DFT results

MgHf3P4 (Pm-3m) / HISS (remark: without LO-TO splitting) / maximum zone-center phonon frequency (no LO-TO splitting) 351 cm^-1
Nb2TiSiC4 (P3m1), +1.5% shear strain between [1-100] and [0001] / DFT-r2SCAN (remark: without LO-TO splitting) / maximum zone-center phonon frequency (no LO-TO splitting) 733 cm^-1
TiGe (P213) / DFT-r2SCAN (remark: without LO-TO splitting) / maximum zone-center phonon frequency (no LO-TO splitting) 297 cm^-1
HfSn2S5Se (P3m1) / r²SCAN+D3(BJ) (remark: without LO-TO splitting) / maximum zone-center phonon frequency (no LO-TO splitting) 361 cm^-1
LuSbSe (I4/mmm), on the lattice of ScSbSe / DFT-PBEsol (remark: without LO-TO splitting) / maximum zone-center phonon frequency (no LO-TO splitting) 186 cm^-1
Ta5V (Cmmm), +2.25% biaxial strain in the (010) plane, other dimensions held / DFT-HSE06 (remark: without LO-TO splitting) / maximum zone-center phonon frequency (no LO-TO splitting) 221 cm^-1
In6P5Sb (C222) / DFT-r2SCAN (remark: without LO-TO splitting) / maximum zone-center phonon frequency (no LO-TO splitting) 324 cm^-1
NbAuAl (P63/mmc) / SevenNet-l3i5 (machine-learned potential) (remark: without LO-TO splitting) / maximum zone-center phonon frequency (no LO-TO splitting) 266 cm^-1